Simulation summary

[r²SCAN] Ti2Pd5 (P-1, triclinic), neutral missing Pd atom (V(Pd)) (next to 8 Pd and 4 Ti), Pd-rich environment, 28 atoms per supercell: E_f = 2.00 eV
[GGA-PBEsol] Nb3WC4 (R-3m, rhombohedral): electronic density of states near the Fermi level (within about 0.4 eV) = 0.371 states/eV per atom
[HSE] LaYAl2 (Fm-3m, cubic), Ni atom occupying an Al lattice site (Ni(Al)), 1 in every 16 substituted (remark: doubtful): substitutional energy = 0.97 eV
[r²SCAN] PdAuAgSn2 (P3m1, trigonal): V/N = 20.6 Å³/atom
[GGA-PBEsol] Ti3Mo2Pt (P4/mmm, tetragonal) (remark: without LO-TO splitting): maximum zone-center phonon frequency (no LO-TO splitting) = 294 cm⁻¹
[r²SCAN] Rh2Co3Ni(11-20) slab (P3m1, trigonal), thickness t = 6.4 Å: work function φ = 4.44 eV
[r2SCAN+SOC] BaPt4Al4(001) slab (I4/m, tetragonal), thickness t = 9.2 Å: surface energy per unit area = 1.23 J/m²
[HSE] RbNaSe(100) slab (P4/nmm, tetragonal), thickness t = 9.6 Å: surface energy per unit area = 0.32 J/m²
[WC] Mn2Pd6Ag(001) slab (C2/m, monoclinic), thickness t = 7.8 Å (remark: not the ground state): magnetic moment = 1.06 μ_B/atom
[GGA-PBEsol] Ca3Ag2Zn (P4/mmm, tetragonal): electronic density of states near the Fermi level (within about 0.2 eV) = 0.760 states/eV per atom
[HSE] V5W2Cr (I4/mmm, tetragonal), Ni atom occupying a Cr lattice site (Ni(Cr)), 1 in every 4 substituted: electronic density of states near the Fermi level (within about 0.4 eV) = 0.748 states/eV per atom
[LDA] HfTi4C5 (C2/m): electronic density of states near the Fermi level (within about 0.4 eV) = 0.165 states/eV per atom
[r2SCAN+D3(BJ)] ordered K0.5Na0.5RuO3 (C2/c, monoclinic), Li atom occupying a Na lattice site (Li(Na)), 16.7% Li-doped (remark: not the ground state): computed maximum gap around the Fermi energy = 0.875 eV, computed HOMO-LUMO gap = 0.875 eV
[PET-OMat-S (machine-learned potential)] SrYCuSe3 (P21/m, monoclinic): lowest zone-centre optic mode frequency (negative when imaginary) = 49.25 cm⁻¹
[SOGGA] SrAu3Sn3(010) slab (Pmmn, orthorhombic), thickness t = 11.2 Å: computed E_gap = 0.00 eV
[r²SCAN] PtAg2Cu3(11-20) slab (R3m, rhombohedral), thickness t = 8.1 Å: surface energy per unit area = 1.43 J/m²